Calculated properties

## anti-rutile dititanium nitride, uniaxial strain ∥ [100]: +3%, transverse dimensions constant
DFT (PBEsol) results
calculated bandgap energy: 0.0 eV

## Sc₂InAl₃Cd₃O₁₂ (Cm)
DFT-LDA results
remark: doubtful: it includes the strain energy of another functional's geometry
formation energy from the elements: -2.6 eV/atom

## In₃GaSe₃S (P3m1), at 2 GPa
PET-OMAD-S+D3(BJ) (machine-learned potential) results
remark: without LO-TO splitting
highest Γ-point phonon frequency: 297 cm^-1

## HfTaAl₃C₄ (P-6m2), uniaxially strained by +1.6% along [1-100]
DFT (PBEsol) results
cell volume per atom: 11 A^3/atom